First-principles data

- NiSi in Pnma, bound B–vacancy pair, with the vacancy on the Ni site,, B coordinated by 4 Si and 1 Ni, vacancy formation energy included, B referenced to α-rhombohedral boron and removed Ni to elemental Ni: r2SCAN (remark: not checked against measurements) solution energy E_sol excluding zero-point energy 3.04 eV
- PtAl2 in Fm-3m, interstitial O, most stable site, O next to 2 Al and 1 Pt, O taken from O2 gas: r2SCAN (remark: not checked against measurements; a lower, broken-up form of the interstitial isn't counted) solution energy E_sol excluding zero-point energy -1.72 eV, solution energy E_sol including zero-point energy -1.69 eV
- TiSi₂ in Fddd, bound S–vacancy pair, with the vacancy on the Ti site,, 4 Ti and 6 Si around S, one Si hop giving V_Si + Si_Ti, vacancy E_f included, S uptake from H₂S with H₂ evolution, removed Ti relative to its elemental phase: r2SCAN+rVV10 on rescaled r2SCAN geometries (remark: not checked against measurements) solution energy E_sol excluding zero-point energy 4.25 eV, ZPE-corrected solution energy (ZPE from r2SCAN) 4.16 eV
- borophosphosilicate glass with a 3:2:14 molar ratio of boron to phosphorus to silicon (model composition Si₂₈B₆P₄O₇₅), one Kr atom, site of lowest insertion energy in one supercell, nearest atom of the unperturbed glass 3.09 Å from its center, tightest contact Kr–O 3.23 Å: r2SCAN on r2SCAN+rVV10 geometries (remark: not checked against measurements; the glass is a bond-switching model) energy of solution from the gas phase (negative if energetically favourable) 0.02 eV
- Mo in Im3̄m, point defect Bᵢ, preferred site, B with 6 Mo nearest neighbors, B₂H₆ as B source and H₂ as by-product: r2SCAN (remark: this method missed its lab check on heats of solution) solution energy E_sol excluding zero-point energy 1.84 eV, solution energy E_sol including zero-point energy 1.52 eV
- Ru in P63/mmc, C trapped at a vacancy, C next to 5 Ru, including the vacancy's formation, C taken from diamond: PBEsol on rescaled r2SCAN geometries (remark: not checked against measurements) solution energy E_sol excluding zero-point energy 3.66 eV
- Al_i in amorphous LaAlO₃, q = +1, EF = Eg/2 above the VBM, average of the lowest-energy sites of all cells: PBEsol on r2SCAN geometries (remark: not checked against measurements; a learned potential made the glass) insertion energy relative to bulk Al -0.36 eV, formation energy with μ_Al set to the energy of an isolated Al atom -4.16 eV
- interstitial In in amorphous BN with sp²-hybridized bonding, q = +2, EF = Eg/2 above the VBM, average of the lowest-energy sites of all cells: r2SCAN+rVV10 on r2SCAN geometries (remark: not checked against measurements; the glass is a bond-switching model; the glass settled further in some cells; charge or spin leaves the guest in some cells) insertion energy relative to bulk In 2.02 eV, formation energy with μ_In set to the energy of an isolated In atom -0.62 eV
- TiSi in Pnma, bound F–vacancy pair, with the vacancy on the Si site,, relative to the defect-free crystal, F adjacent to 3 Ti, HF as F source and H₂ as by-product, pure Si as reservoir for the removed Si: r2SCAN+rVV10 on rescaled r2SCAN geometries (remark: not checked against measurements) solution energy E_sol excluding zero-point energy 1.50 eV, ZPE-corrected solution energy (ZPE from r2SCAN) 1.44 eV
- RuAl in Pm-3m, Pt on Ru's site, rich limits set by the pure elements or spontaneous vacancies, ignoring other compounds: r2SCAN (remark: not checked against measurements) defect formation energy of dissolved Pt, Ru-rich chemical potentials, bulk Pt reference -1.49 eV, defect formation energy of dissolved Pt, Al-rich chemical potentials, bulk Pt reference -2.91 eV
- Ti₂AlN in P6₃/mmc, point defect Si_N: PBEsol on r2SCAN geometries (remark: not checked against measurements) Si impurity formation energy, referenced to bulk Si and N₂ 5.81 eV
- NiAl in Pm-3m, Mn on Al's site, rich limits set by the pure elements or spontaneous vacancies, ignoring other compounds: RPBE on r2SCAN geometries (remark: not checked against measurements) defect formation energy of dissolved Mn, Ni-rich chemical potentials, bulk Mn reference -0.30 eV, defect formation energy of dissolved Mn, Al-rich chemical potentials, bulk Mn reference 0.74 eV